crystal; symmetry; functional; remark; formation energy [eV per atom]
HNiSe2; Pmn2_1; HSE06 hybrid DFT; doubtful: it includes the strain energy of another functional's geometry; -0.23